wurtzite gallium nitride, O dopant on a N site next to a Mn dopant on a Ga site (O$_\text{N}$–Mn$_\text{Ga}$), charge 0, spin 5/2, about Cs symmetry, nucleus: Ga with 4 N at 1.92 to 1.96 Å, 3.17 Å from the atom with the most spin, mean of 2 alike by HSE06 (remark: the isotropic part lacks core polarization) => Fermi contact term for ⁶⁹Ga 7.53 MHz, Ga-69 dipolar hyperfine constant A$_{dip}$ (A∥ = A$_{iso}$ + 2A_dip) 0.64 MHz
beta-gallium oxide, Ca dopant on a Ga site (Ca$_\text{Ga}$), charge 0, spin 1/2, on the Ga site with 6 O at a mean 2.00 Å, about C1 symmetry, nucleus: Ga with 6 O at 1.94 to 2.07 Å, 2.07 Å from the atom with the most spin by PBEsol on HSE06 geometries (remark: the isotropic part lacks core polarization) => Fermi contact term for ⁶⁹Ga -37.1 MHz, Ga-69 dipolar hyperfine constant A$_{dip}$ (A∥ = A$_{iso}$ + 2A_dip) -0.26 MHz